Calculated properties

DFT-PBE predicts that a (001) slab of CsCeRh5As2 (space group P4/mmm) has a γ_surf of 0.23 J/m².
DFT-r2SCAN predicts that Mg2P3Cl (space group C2/c) has a ρ of 2.18 g cm⁻³, an energy above the convex hull of competing phases of 90 meV atom⁻¹ and an atomisation energy per atom of 3.34 eV/atom.
PET-MAD (on structures that it relaxed, not DFT) predicts that a (210) slab of ZrNiP (space group Pnma) has a MLIP activation barrier E_a for NH3 dissociation from the gas phase at MLIP-optimized geometries of 0.00 eV and an activation energy for NH3* dissociation (ML potential energies and geometries) of 1.10 eV.
VASP (PBEsol with hybrid band edges) predicts that GaAs–GaP alloy (15% GaP) doped with Ge to 10^19.2 cm⁻³, grown at 725 °C, anion share 0 and a hydrogen partial pressure of 10^−1.5 bar, with a post-growth anneal at 375 °C has a log10 p (cm^-3) of 18.12, a base-10 logarithm of the equilibrium solubility in cm⁻³ of 19.72 and a chemical-potential supersaturation of -0.107 eV.
DFT-r2SCAN predicts that La2NiC2 (space group I4/mmm) has a ρ of 6.35 g cm⁻³, an energy above the convex hull of competing phases of 169 meV atom⁻¹, an atomisation energy per atom of 5.68 eV/atom and a N(E_F) of 0.11 per eV per atom.
DFT-PBEsol gives the Si(111) surface with 2/3 ML OH and 1/3 ML H at a strain of −1.7% (remark: counted from the hydrogen-terminated face) a surface stress change of 0.216 N/m.
DFT (LDA) gives rubidium lead fluoride (RbPbF3) (space group Pnma) a ρ of 6.00 g cm⁻³.
DFT-r2SCAN gives FrGaF4 (space group P4/nmm) a ρ of 6.16 g cm⁻³ and an energy above the convex hull of competing phases of -21 meV atom⁻¹.
DFT-PBEsol predicts that BaRh2B2 (space group Fddd) has a total magnetic moment per atom of 0.00 μ_B/atom.
r2SCAN+rVV10 predicts that CeAsH (space group P6_3/mmc) has a total magnetic moment per atom of 0.00 μ_B/atom.
DFT-r2SCAN predicts that CaBiO2I (space group Cmcm) has a total magnetic moment per atom of 0.00 μ_B/atom.
DFT-PBE gives LaB2 (space group P6/mmm) an enthalpy of formation of -0.21 eV/atom.